Calculated properties

Within DFT (r2SCAN), post-aragonite barium carbonate is found to have an optical dielectric constant calculated with r2SCAN of 3.06.